First-principles data

At the r2SCAN level, Pd at the Σ9 symmetric tilt boundary with GB plane (114) and tilt axis [11̄0] in bcc Mo (substituting for Mo 1.3 Å from the boundary plane, one solute atom per 0.84 nm²) (remark: this method missed its lab check) shows a segregation energy ΔE_seg from a bulk Mo substitutional site (negative if bound) of -0.81 eV. According to rev-vdW-DF2, a layer of adsorbed NH₂ on silicon-terminated CoSi₂ (111) (1.12 nm² cell) (remark: the surface itself rearranges; may be far too high, as forms that rebuild the surface were set aside) has a WF at 17.0 per nm² of 2.52 eV and a mean Bader charge per adsorbate at 17.0 per nm² of -0.73 e. According to r2SCAN + T-matrix and Boltzmann transport, As on O's site in alpha-Ga2O3 (R-3c) (charge -1, no free-carrier scattering, 1e20 defects/cm³) (remark: this method missed its lab check on dopants that give free carriers; the defect's scattering is probably a little low) has an average rate of phonon scattering by defects at 1.5 THz from bond-stiffness changes alone of 19 ns⁻¹, an average rate of phonon scattering by defects at 2 THz from bond-stiffness changes alone of 160 ns⁻¹, an average rate of phonon scattering by defects at 3 THz from bond-stiffness changes alone of 190 ns⁻¹, an average rate of phonon scattering by defects at 4 THz from bond-stiffness changes alone of 150 ns⁻¹, an average rate of phonon scattering by defects at 6 THz from bond-stiffness changes alone of 140 ns⁻¹ and an average rate of phonon scattering by defects at 8 THz from bond-stiffness changes alone of 180 ns⁻¹. At the a collision-limit estimate on PBE0-D3(BJ) level, the gas-phase reaction HfCl3 → HfCl2 + Cl (remark: not checked against measurements) shows a common logarithm of an upper bound on the high-pressure-limit rate constant in s⁻¹ at 200 °C of -39.7, a common logarithm of an upper bound on the high-pressure-limit rate constant in s⁻¹ at 300 °C of -29.9 and a common logarithm of an upper bound on the high-pressure-limit rate constant in s⁻¹ at 400 °C of -23.0.